DFT results

We ran ωB97M-V//ωB97X-D3(BJ) on the gas-phase dissociation Ta(O)H2 → Ta(O)H + H (remark: not checked against measurements; a ground state's spin is unsure) and found that its dissociation energy at 0 K is 3.33 eV.

We ran rev-vdW-DF2 on a fully strained (unrelaxed in-plane) epitaxial Nb layer on Rh(100) (remark: the same calculation in r2SCAN+rVV10 missed its lab check on wetting; the program warned about an electronic state) and found that its average energy per atom to desorb the whole first monolayer as free atoms is 7.56 eV.

When the reaction CHCCHCHCC* → CCCHCHCC* + H* on Mo(111) is calculated with RPBE//rev-vdW-DF2, the activation energy from the adsorbed reactant is 0.55 eV.

When PH* + * → H* + P* on Al-terminated RuAl(100), with * a surface site is calculated with RPBE//rev-vdW-DF2, the activation energy from the adsorbed reactant is 0.11 eV.

When the etch step (*CH2)(*O)2SiF + HF(g) → (*CH2)(*O)SiF2 + *OH (HF breaking the Si-O back bond; CH2 in place of one of the site's O neighbours) on OH-terminated SiO2(101) (α-cristobalite, single silanols, 4.9 OH nm⁻²) (1.63 nm² surface cell) is calculated with transition-state theory on HSE06-D3(BJ)//r2SCAN+rVV10 with a CCSD(T) cluster correction (remark: r2SCAN+rVV10 missed its lab check on barriers), the log base 10 of the number of barrier crossings per second per open site from the gas at 250 °C and 1 Torr is -8.7, the log base 10 of the number of barrier crossings per second per open site from the gas at 600 °C and 1 Torr is -4.2, the log10 of the rate constant in s⁻¹ for reaction from the adsorbed state at 25 °C is -17.5, the log10 of the rate constant in s⁻¹ for reaction from the adsorbed state at 250 °C is -4.6 and the log10 of the rate constant in s⁻¹ for reaction from the adsorbed state at 600 °C is 2.3.

We ran RPBE ΔSCF on r2SCAN+rVV10 geometries on a surface Rh atom (bonded to 9 Rh, and to N of the adsorbate; 0.1 Å above the adsorbate-free surface's top heavy atom; one of 3 alike) beside intact adsorbed benzotriazole on pristine Rh(111) (surface coverage 1.01 nm⁻²) (remark: its lab check passed, but had no case like this) and found that its binding energy Eb of the rhodium 3d5/2 level with respect to the Fermi energy after calibration to one experimental line is 306.94 eV and its ΔBE(Rh 3d5/2) vs. the substrate peak is -0.28 eV.

We ran HSE06 on r2SCAN geometries on an O atom (bonded to 2 In and 2 Ga; 2.56 Å from the defect) at an O vacancy (charge +2; the missing O was bonded to 1 In, 2 Ga and 1 Zn; nearest metals Ga at 2.2 Å, Ga at 2.2 Å, In at 2.3 Å, Zn at 2.7 Å and In at 3.3 Å) in amorphous InGaZnO4 (remark: such values missed their lab check; a learned potential made the glass; the sign means little, as η is near 1) and found that its electric quadrupole coupling constant C_Q of the O-17 nucleus is 1.47 MHz.

When the reaction Si-Si + NH3 → Si-NH2 + H-Si of one molecule with one Si-Si bond in hydrogenated amorphous silicon, with 10% H (modelled as H12Si108) (at one 2.48 Å bond picked for a low transition state, with the attacked Si bonded to 1 H and 3 Si, and the leaving Si to 4 Si at angles of 101°, 118° and 126° to the bond) is calculated with r2SCAN+rVV10 (remark: barely checked against measurements; a learned potential made the glass; other bonds change too; probably about 0.2 eV too low, to judge by coupled cluster on molecules; the highest of 2 saddles; includes the molecule's move from another atom, where it may react more easily), the E_act with respect to the molecule's most favorable state next to the bond is 1.47 eV.

We ran rev-vdW-DF2 on the reaction Mo(N(CH3)2)(NH2)* → Mo(HN(CH3)2)(NH)* on Mo/N-terminated β-Mo2N(001) (remark: this method puts whole depositions too far uphill) and found that its ΔEr (each adsorbed species calculated separately) is 0.88 eV.

When an O atom (bonded to 2 In, 1 Ga and 1 Zn; 3.93 Å from the defect) at an O vacancy holding two H (charge 0; as two H on metals; the missing O was bonded to 1 In and 3 Zn; nearest metals Zn at 1.9 Å, Zn at 2.1 Å, Zn at 2.3 Å, In at 2.6 Å and Zn at 3.1 Å) in amorphous In-Ga-Zn oxide (In:Ga:Zn = 1:1:4) is calculated with HSE06 on r2SCAN geometries (remark: such values missed their lab check; a learned potential made the glass), the electric quadrupole coupling constant C_Q of the O-17 nucleus is 3.93 MHz.

When a Ga atom (bonded to 4 O at 1.83 to 1.90 Å) in gallium zinc oxide (amorphous, 2 Ga per 1 Zn) (no defects, quench #2) is calculated with HSE06 on r2SCAN geometries (remark: such values missed their lab check; a learned potential made the glass), the gallium-71 quadrupolar coupling C_Q is -15.8 MHz.

When *CH2C(O)CHCHCHCH + *O → *CHCHCHCHC(CH)O + *OH on Ir(211) is calculated with rev-vdW-DF2 (remark: this method missed its lab check; a much lower path may exist), the ETS − EIS, with the reactants adsorbed separately as the initial state is 1.83 eV.

We ran HSE06 on r2SCAN geometries on a Ga atom (neighbours O at 1.81, 1.88, 1.90 and 1.91 Å; H at 2.17 Å; nearest metal Ga at 2.90 Å; 2.17 Å from the defect) at interstitial H (charge 0; as H on metal; nearest metals Ga at 2.1 Å, Ga at 2.2 Å, Ga at 2.9 Å, Ga at 2.9 Å and In at 3.1 Å) in indium gallium oxide (amorphous, 1 In per 5 Ga) (remark: a learned potential made the glass; the structure isn't a minimum in HSE06; this form is never the stable one in HSE06) and found that its s-orbital spin population in the atom's PAW sphere is -0.005 electrons, its on-site p spin magnetisation within the PAW radius is -0.003 electrons and its d-projected spin population within the atomic PAW sphere is 0.009 electrons.

When CH2CH surface species on a Mo5Si3(110) slab with silicon termination is calculated with rev-vdW-DF2, the Bader charge on the adsorbate (net) is -0.54 e, the ΔΦ upon adsorption (1 adsorbate per 1.01 nm²) is -0.23 eV and the upper end of the adsorbate's harmonic vibrational spectrum is 3059 cm^-1.

We ran DFT-r2SCAN on a Zn atom (bonded to 4 O at 1.96 to 2.03 Å) in amorphous In-Ga-Zn oxide (In:Ga:Zn = 1:3:6) (defect-free, quenched sample 3) (remark: such values missed their lab check; a learned potential made the glass) and found that its C_Q(⁶⁷Zn) is 19.3 MHz and its EFG asymmetry parameter η is 0.82.

When the ionizing collision of an electron with a free ZnCl(O2CH) molecule producing Zn(O2CH) + Cl⁺ + 2e is calculated with ωB97M-V//ωB97X-D3(BJ) (remark: not checked against measurements), the 0 K thermochemical limit for the reaction is 17.40 eV.

We ran DFT-r2SCAN on Si on Ta's site in Ta (Im-3m) and found that its defect relaxation volume (216-site supercell) is -5.1 Å^3, its distance from the point-defect atom to the closest tantalum atom is 2.84 angstrom and its Q_Bader(Si), defect atom is -1.13 e.

We ran DFT (LDA) on tetragonal ZrO2 (P42/nmc) whose cation sites are 12.5% Gd and 6.25% Ge and whose O sites are 3.12% vacant for charge compensation (fully relaxed, single Zr26Gd4Ge2O62 SQS) (remark: the same calculation in r2SCAN+rVV10 missed its lab check; the polar phase is strongly distorted) and found that its energy relative to the polar orthorhombic Pca2_1 phase is -65.1 meV per formula unit.

We ran DFT-r2SCAN on V_O + F near the interface of a-SiO2 on a-InGaZnO4 (z = 3.1 Å into amorphous InGaZnO4, with z = 0 at interface 2) (remark: one site in one model; a lower structure may be missing; not checked against measurements) and found that its passivation reaction energy referenced to F2 molecules, with the Fermi level at mid-gap of amorphous InGaZnO4 (negative = exothermic) is -4.16 eV and its passivation energy relative to HF less 1/2 H2, EF at midgap of amorphous InGaZnO4 (negative if exothermic) is -1.34 eV.

We ran scalar-relativistic r2SCAN on an isolated system of one neutral hafnium atom and one neutral platinum atom (lowest-energy electronic state found) and found that its E_HOMO at R = 0.45 Å is -3.29 eV, its E_HOMO at R = 0.5 Å is -4.09 eV, its E_HOMO at R = 0.6 Å is -3.39 eV, its E_HOMO at R = 0.7 Å is -3.47 eV, its E_HOMO at R = 0.8 Å is -4.26 eV and its E_HOMO at R = 0.9 Å is -4.48 eV.

We ran optB88-vdW//r2SCAN+rVV10 on the reaction [C4H12NSi]H* + Ru(EtCp)2 → [C4H12NSi]Ru(EtCp)* + EtCpH (Ru(EtCp)2 = bis(ethylcyclopentadienyl)ruthenium) at a full inhibitor layer of bis(dimethylamino)dimethylsilane (bound by SiMe2(NMe2)2 + 2 H* → SiC4H13N* + C2H7N; 2.0 per nm²), less one molecule per cell, on amorphous WO3 with 4.1 OH/nm² (model of the native oxide on W) (1.46 nm² supercell) (remark: not checked against measurements; a structure isn't fully relaxed; one patch of a glass that a learned potential made) and found that its energy of the separated products relative to the separated reactants is 1.88 eV.

When the reaction BH2* → BH* + H* (decomposition of an adsorbed fragment; the group's H moves to a surface Si atom that is three or more bonds from its site, and its B atom bonds to a surface Si atom that is two bonds from its site) at the two atoms of one dimer (Si-BH2 and Si-H) on otherwise clean Si(001)-2×1, strained by −3.0% in its plane (2.22 nm² cell) is calculated with r2SCAN+rVV10 (remark: a state with two lone dangling bonds may have a lower, spin-polarized form; the surface rearranged as it relaxed), the bond distance of the new H-Si bond in the product state is 1.49 angstrom and the bond distance of the new B-Si bond in the product state is 1.98 angstrom.

We ran RPBE//r2SCAN+rVV10 on the reaction BH2* + H* → BH* + H2(g) (elimination from an adsorbed fragment; the group's H leaves with the other site's H) at the two atoms of one dimer (Ge-BH2 and Ge-H) on otherwise H-passivated Si(001)-2×1 surface (2.36 nm² surface cell) (remark: not checked against measurements; other bonds change too; the initial surface has a lower form; the surface rearranged as it relaxed) and found that its E_rxn to fully separated products is 0.98 eV and its energy change of reaction up to the adsorbed products is 1.00 eV.

When Zr2NiAs2 (P63/mmc, hexagonal) (r2SCAN-relaxed structure) is calculated with LAK, the ρ₀λ product along a (constant mean free path approximation) is 46.0 ×10⁻¹⁶ Ω m², the ρλ along the c axis at constant λ is 44.2 ×10⁻¹⁶ Ω m² and the ρλ (constant λ, from direction-averaged σ) is 45.4 ×10⁻¹⁶ Ω m².